DFT results

rhombohedral MgHgS₂ (R3m), As on the S site (next to 1 Hg and 3 Mg), 1/14 substitution by r²SCAN (remark: doubtful) -> total spin magnetic moment of the cell 0.948 μ_B
monoclinic Cu₂InAlO₄ (C2/m), (010) facet, d_slab = 7.7 Å by PBE -> surface formation energy 0.80 J/m^2
Mg2CdZn3O6 (Cm) by PBEsol -> ΔHf -1.81 eV atom⁻¹
Ni3C (R-3c), Pt substituting for Ni, 1 in 24 by PBEsol -> near-Fermi-level density of states (DOS, window half-width ≈ 0.4 eV) 0.591 states/eV per atom
CdCl2 (R-3m), sheet, 4 layers by HSE06@PBE -> electron affinity 4.02 eV
tetragonal TiNbO₄ (P-42₁m), (100) facet, d_slab = 7.2 Å by PBE -> surface formation energy 0.66 J/m^2
rhombohedral Sc₂GaAlO₆ (R3), Ce on the Sc site (site 2 of 2), 1/8 substitution by PBEsol -> unit-cell parameter a 5.154 Å, c 13.78 Å, mean dopant–neighbour distance over the 6 closest atoms 2.338 Å, volume change per atom 2.326 %
rhombohedral B₂AsSb (R3m), (11-20) facet, d_slab = 7.0 Å by PET-MAD-S 1.6 (machine-learned potential) -> surface formation energy 1.35 J/m^2
trigonal Al₂NP (P3m1), (11-20) facet, d_slab = 7.0 Å by PBE+D3(BJ) -> electron affinity 3.73 eV
rhombohedral SiSn (R-3m), (10-11) facet, slab thickness 10.7 Å, H-passivated by PBEsol -> nucleus-to-nucleus film thickness excluding hydrogen atoms 9.820 Å, closest contact distance among atoms other than hydrogen 2.367 Å
hexagonal BaFe₂Al₉ (P6/mmm), neutral Al vacancy defect (10-fold site), 24-atom supercell, referenced to the pure elements by PBE (remark: doubtful: it includes the strain energy of another functional's geometry) -> formation energy E_f 2.01 eV
BiSbTe₂Se, ultrathin sheet by revPBE+D3(BJ) (remark: doubtful: it includes the strain energy of another functional's geometry) -> ΔHf -0.07 eV atom⁻¹
trigonal ZrSSe (P-3m1), ultrathin sheet, 3-layer by PBE+D3(BJ) -> theoretical band gap Eg 0.48 eV; vs lab value: ZrSSe (P-3m1): band gap 1.46 eV (single crystal, n-type, approximate)
orthorhombic TaNbAsP (Imm2), (010) facet, d_slab = 6.9 Å by PW91 -> WF 4.76 eV
rhombohedral MgCdTi₂O₆ (R3), Zr on the Ti site (site 1 of 2), 1/8 substitution by PBEsol -> unit-cell parameter a 5.196 Å, c 14.27 Å, mean dopant–neighbour distance over the 6 closest atoms 2.090 Å, volume change per atom 1.777 %
ZrTi2N3 (Immm) by PET-OMat-S (machine-learned potential) -> volume per atom 10.5 Å³/atom